1. zinc blende gallium monoarsenide in F-43m, cubic, Ge_As defect: r2SCAN with HSE06 band edges number of unpaired electrons in the 0 charge state 1, number of unpaired electrons in the -1 charge state 0.00
2. rhombohedral Er3K4O8Sc in R-3m, rhombohedral, F_O defect, site 18h at 0.16 0.84 0.56: r2SCAN with HSE06 band edges (remark: further charges may be stable) number of unpaired electrons in the +1 charge state 0.00, number of unpaired electrons in the 0 charge state 1
3. monoclinic BaHf2O5 in C2/m, monoclinic, V_Ba defect, site 2a at 0 0 0: r2SCAN with HSE06 band edges number of unpaired electrons in the -1 charge state 1, number of unpaired electrons in the -2 charge state 0.00
4. monoclinic Cd3SSe2 in Cc, monoclinic, N_S defect: r2SCAN+rVV10 with HSE06 band edges number of unpaired electrons in the +2 charge state 1, number of unpaired electrons in the +1 charge state 0.00, number of unpaired electrons in the 0 charge state 1, number of unpaired electrons in the -1 charge state 0.00